## S [Pnnm], (112) surface
r²SCAN+rVV10 results
surface energy σ: 0.1 J m⁻²

## K₂O₁₁Sb₄(111̄) surface [C2/m, #12]
r2SCAN meta-GGA results
remark: may be polar
surface energy σ: 1.0 J m⁻²

## B₂OsY(101) surface [Pnma, #62]
r2SCAN meta-GGA results
surface energy σ: 1.9 J m⁻²

## AuZr(110) surface [Cmcm, #63]
r²SCAN+rVV10 results
surface energy σ: 1.8 J m⁻²

## N₅YZr₄(001) surface [I4/m, #87]
r2SCAN meta-GGA results
surface energy σ: 1.4 J m⁻²

## In₃Pd₅(010) surface [Pbam, #55]
r2SCAN meta-GGA results
surface energy σ: 1.3 J m⁻²

## L21 Cu₂InTb(100) surface
DFT (PBEsol) results
surface energy σ: 1.4 J m⁻²

## Y3ZnN [Pnma], (010) surface
r2SCAN meta-GGA results
surface energy σ: 1.3 J m⁻²

## Ag₂AlInSe₄(110) surface [I4̄, #82]
r2SCAN meta-GGA results
remark: perhaps lowered by a distortion
surface energy σ: 0.6 J m⁻²

## Cd₄Te₅Zn(121) surface [I4̄, #82]
r2SCAN meta-GGA results
surface energy σ: 0.4 J m⁻²

## GeSeTh(001) surface [I4/mmm, #139]
r2SCAN meta-GGA results
surface energy σ: 0.4 J m⁻²

## AlNiTm₄(100) surface [F4̄3m, #216], spin polarization neglected
r2SCAN meta-GGA results
surface energy σ: 1.4 J m⁻²

## InNi₂O₄(210) surface [Fd3̄m, #227]
r2SCAN meta-GGA results
surface energy σ: 1.4 J m⁻²

## Al₂Ca₃P₄(100) surface [C2/c, #15]
r²SCAN+rVV10 results
surface energy σ: 0.9 J m⁻²

## B₆Mn₅(151) surface [Cmmm, #65]
r2SCAN meta-GGA results
surface energy σ: 2.5 J m⁻²

## cubic perovskite BaBiO₃(310) surface
DFT (PBEsol) results
remark: perhaps lowered by a distortion
surface energy σ: 0.5 J m⁻²